Computed values

According to ωB97X-D3(BJ), the transition state of the gas-phase ligand exchange Pt(CH3)2(cod) + GeH4 → PtH(CH3)(cod) + GeH3CH3 (singlet path, step 2 of 2; cod: 1,5-cyclooctadiene) has a Ge-C bond distance (bond that forms during the reaction) of 2.20 Å and a Mayer bond order (MBO) of the Ge–C bond created during the reaction of 0.68.
According to B3LYP-D4/C-PCM, the third transition state in the aqueous cleavage of the Ge-Ge bond of GeH(OH)2-GeH3 (a cluster model of germanium) by HF with H3O⁺ (3 further explicit waters, etchant at 1 mol/L, its parts already together, associative path; at this point: 2 H transfers) has a Ge(central)–Ge(leaving) bond length of 4.707 Å and a modulus of the imaginary frequency ωi of 621 cm^-1.
At the r2SCAN+rVV10 level, a short-circuited capacitor of tetragonal P4mm PbZr0.5Ti0.5O3(001) with Co-terminated CoAl(001) electrodes (16 cation planes thick, ending in (Zr,Ti)O2 below and PbO above, ordered alloy, CsCl-type CoAl strained to fit the film, abrupt single-domain model, polarized toward the top interface) (remark: not checked against measurements; sensitive to spin) shows an out-of-plane internal field E_int in the film (positive if parallel to the polarization) of -3.2 MV/cm.
At the binary-encounter-Bethe (BEB) theory on G0W0 levels//ωB97X-D3(BJ) level, gaseous WF4Cl2 (name: dichlorotetrafluorotungsten) (remark: not checked against measurements) shows a rate coefficient for ionization by electron impact (Maxwell–Boltzmann distribution, k_BT_e = 2 eV) of 1.1e-16 m³/s, a rate coefficient for ionization by electron impact (Maxwell–Boltzmann distribution, k_BT_e = 3 eV) of 1.3e-15 m³/s, a rate coefficient for ionization by electron impact (Maxwell–Boltzmann distribution, k_BT_e = 5 eV) of 1.2e-14 m³/s and a rate coefficient for ionization by electron impact (Maxwell–Boltzmann distribution, k_BT_e = 10 eV) of 7.9e-14 m³/s.
According to optB86b-vdW on r2SCAN geometries, Ir migration by the vacancy mechanism in HfC in Fm-3m (on C's site, paired with a vacancy of C) (remark: not checked against measurements) has a solute–vacancy binding energy (positive = attractive) of 0.38 eV.
According to PBEsol ΔSCF on r2SCAN+rVV10 geometries, an F atom (bonded to Xe; accepting an H bond from O) of intact adsorbed XeF2 on hydroxylated anatase TiO2(001) at a terminal OH coverage of 4.7 nm⁻² (surface coverage 0.78 nm⁻²) (remark: its lab check passed, but had no case like this; the real surface's full reconstruction is left out; at best metastable, as a reacted form is lower; less sure, as electrons probably drifted into a level that the hole pulls down) has a F 1s core-level binding energy (CLBE, from the surface's pre-adsorption vacuum level, aligned to one measured peak) of 690.60 eV.
According to HSE06-D3(BJ)//r2SCAN+rVV10, the ligand transfer F* + CF3COOH → CF3COO* + HF, which hands CF3COO to a top Zn atom (originally bonded to 4 F and 1 O) on fluorinated wurtzite ZnO(10-10), with 11.9 F per nm² (1.34 nm² cell) (remark: r2SCAN+rVV10 missed its lab check on barriers; a lower path may exist; the barrier may be largely the molecule's release from another site; the saddle may be that of another motion; the surface is metastable, as it has a lower form) has a ΔE‡ relative to the adsorbed state of 0.65 eV, a saddle-point energy relative to the separated reactants of -0.24 eV and a barrier for the reverse step, starting from the adsorbed products of 0.30 eV.
According to r2SCAN meta-GGA, vacancy-assisted In migration in MoP in P-6m2, #187 (on the P sublattice, in a pair with one P vacancy) has a Bader charge of In in the lowest-energy configuration of 0.08 e, a m_In, lowest-energy state of 0 μB, a defect relaxation volume in the ground state of 4.1 Å3, a closest In-Mo contact in the lowest-energy structure of 2.62 Å and a closest In-P contact in the lowest-energy structure of 3.12 Å.
According to RPBE//rev-vdW-DF2, the reaction ZrCpCl3* + AlH3* → ZrCpCl2* + AlH3Cl* on Al-terminated D023-ZrAl3(110) (remark: the saddle is mainly another motion than the bond's breaking; further bonds break past the saddle) has an Ea relative to separately adsorbed reactants of 0.60 eV.
According to r2SCAN meta-GGA, Cl-decorated O vacancy near the interface of amorphous HfO2 on amorphous InGaZnO4 (5.7 Å into the a-HfO2 from interface 1) (remark: one site in one model; a lower structure may be missing; includes a wider rearrangement of the stack; not checked against measurements) has an energy of reaction for passivation, atoms referenced to Cl2 molecules, Fermi energy at midgap of a-InGaZnO4 (negative = exothermic) of -0.09 eV and an energy of reaction for passivation from HCl with 1/2 H2 given off, Fermi energy at midgap of amorphous InGaZnO4 (negative = exothermic) of 0.88 eV.
According to DD-PBE0 on HSE06 geometries, interstitial O next to interstitial O in cubic Y2O3 in Ia-3 (charge +1, spin 1/2, about C1 symmetry, nucleus: Y with 6 O at 2.16 to 2.32 Å, 2.3 Å from the atom with the most spin) (remark: the isotropic part lacks core polarization) has an isotropic part of the ⁸⁹Y hyperfine tensor of 2.93 MHz and an anisotropic ⁸⁹Y hyperfine parameter b (A∥ = a + 2b) of -0.13 MHz.
At the DD-r2SCAN level, the vacancy–Zr complex (VSi–ZrSi) in α-quartz SiO2 in P3221, #154 (total magnetic moment 1 μB for q = -1 and 0 μB for q = -2) (remark: the same atoms are lower as another defect; it has rearranged away from the named sites; such values missed their lab check) shows a photoluminescence linewidth at 0 K for recombination of a conduction-band electron with the defect in charge state -1 of 0.71 eV and an emission FWHM at 0 K for hole capture in charge state -2 of 0.71 eV.